Within r2SCAN, an O atom (bonded to 2 Ga and 2 Zn; 3.86 Å from the defect) at an O vacancy holding two H (charge 0; as two H on metals; the missing O was bonded to 3 In and 1 Zn; nearest metals Zn at 2.3 Å, In at 2.3 Å, In at 2.4 Å, In at 2.5 Å and In at 3.0 Å) in non-crystalline In–Ga–Zn oxide with [In]:[Ga]:[Zn] = 1:3:6 (remark: not checked against measurements; a learned potential made the glass; with the core hole its sign may differ) is found to have an initial-state chemical shift of the O 1s binding energy from its mean in the defect-free film of 0.83 eV and an O 1s BE shift (initial state only, same atom, defective minus pristine) of -0.01 eV.
An O atom (bonded to 3 Ga; 2.59 Å from the defect) at an O vacancy with one H 2.6 Å away (charge -1; as H on metal; the missing O was bonded to 4 Ga; the metals nearest to the vacant site are Ga at 1.5 Å, Ga at 1.8 Å, Ga at 2.3 Å, Ga at 2.3 Å and Ga at 3.3 Å) in glassy Ga₂O₃ was studied in r2SCAN (remark: such values missed their lab check; a learned potential made the glass; metals trap two of the electrons), where its ¹⁷O quadrupolar coupling constant C_Q equals 4.51 MHz and its electric field gradient asymmetry parameter equals 0.56.
The H interstitial (Hᵢ) in alpha-CaF₂ (charge +1, D2h symmetry, local vibrational mode: the 2nd highest of 3, a bend or wag of H across its bonds to F and F) was studied in r2SCAN, where its deuterium isotopic shift Δν in the harmonic approximation (D substituted for the defect H) equals -471.2 cm⁻¹ and its ratio of harmonic wavenumbers before and after replacing the H atom in the defect with deuterium equals 1.405.
A Ga atom (with a share of the trapped electrons; neighbours O at 1.84, 1.91 and 1.97 Å; nearest metal Ga at 2.43 Å; 1.39 Å from the defect) at an O vacancy with one H 2.9 Å away (charge -1; as H on metal; the missing O was bonded to 4 Ga; the metals nearest to the vacant site are Ga at 1.4 Å, Ga at 1.5 Å, Ga at 2.4 Å, Ga at 3.5 Å and Ga at 3.8 Å) in amorphous In-Ga oxide (In:Ga = 1:5) was studied in HSE06 ΔSCF on r²SCAN geometries (remark: not checked against measurements; a learned potential made the glass; metals trap two of the electrons, and in HSE06 such forms are almost never as stable as charge +1; without the cell's charged background, about 0.2 eV higher per unit of positive charge), where its core-electron binding energy shift ΔCEBE of Ga 2p from the Ga mean in the defect-free film equals -0.72 eV.
A Ca-on-Hf substitution complexed with a Ta-on-Hf substitution (Ca_Hf–Ta_Hf) in baddeleyite-type HfO₂ (charge -2, spin 1/2, about C1 symmetry, nucleus: O with 1 Ta at 2.04 Å and 2 Hf at 2.06 to 2.12 Å, 2.04 Å from the atom with the most spin) was studied in r²SCAN on HSE06 geometries (remark: the sign means little, as η is near 1), where its oxygen-17 quadrupole coupling constant (QCC) equals -1.54 MHz.
Within rev-vdW-DF2, Ru(CO)2 adsorbed on Ru/Si-terminated CsCl-type RuSi(110) precovered with 8.2 SiCl per nm² (0.97 nm² surface supercell) (remark: the surface itself rearranges; the layer rearranges into a higher form than its reference, and a lower one may exist; the layer has a lower arrangement that the search missed; the search may have missed a lower arrangement of the layer; the layer is metastable) is found to have a closest Ru(ads)–Si(surf) contact of 2.45 Å, a nearest-neighbor distance from adsorbate Ru to surface Ru of 2.79 Å, a closest C(ads)–Ru(surf) contact of 2.09 Å, a d_max(Ru-C) within the adsorbate of 2.01 Å and a d_max(C-O) within the adsorbate of 1.18 Å.
Within r²SCAN+rVV10, the reaction Si-C + HCl → Si-Cl + H-C of one molecule with one Si-C bond in hydrogenated amorphous silicon carbide (SiC:H) with 42% H (modelled as Si40C44H60) (at one 1.95 Å bond picked as typical, with the attacked Si bonded to 1 H and 3 C, and the leaving C to 4 Si at angles of 108°, 109° and 110° to the bond) (remark: the glass is a bond-switching model) is found to have a zero-point shift in the energy of the molecular precursor state at the bond (free gas and empty glass as reference) of 0.07 eV and a zero-point energy correction to the reaction energy (relative to the free gas and the empty glass) of 0.17 eV.
The etch step (*N)2(*NH)SiF + CHF3(g) → (*N)2SiF2 + *NH(CHF2) (CHF3 breaking the Si-N back bond (to *NH)) on amorphous Si₃N₄ surface bearing 4.3 fluorine atoms and 4.3 NH groups per square nanometer (attack on the 1.69 Å bond of the Si with pre-reaction bonds to F (1.59 Å) and N (1.69, 1.80, 1.84 Å), in a cell of 1.16 nm²) was studied in HSE06-D3(BJ)//r²SCAN+rVV10 (remark: r2SCAN+rVV10 missed its lab check on barriers; a state is metallic, and so sensitive to the k-mesh; a structure isn't fully relaxed; its edge-sharing tetrahedra may be unusually reactive; its electronic state is in doubt; one patch of a glass that a learned potential made; one site of one small amorphous model; other bonds change too; the surface is metastable, as it has a lower form), where its intrinsic activation barrier (referenced to the adsorbed reactants) equals 2.61 eV, its ΔE_TS vs. isolated reactants equals 2.30 eV, its reverse barrier height equals 4.74 eV and its overall activation energy (maximum energy increase from any state to any subsequent state) equals 2.61 eV.